Simulation summary

Ba5Sr in Cmmm, orthorhombic
functional: DFT-r2SCAN
log moment slope with log volume: 0.61
hydrostatic bulk modulus: 8.8 GPa